Computed values

Sc2Ni3Si (space group P63/mmc) / PBEsol / E_f -0.8 eV atom⁻¹
SnGeSeTe (space group R3m) / LDA (remark: doubtful: it includes the strain energy of another functional's geometry) / E_f -0.3 eV atom⁻¹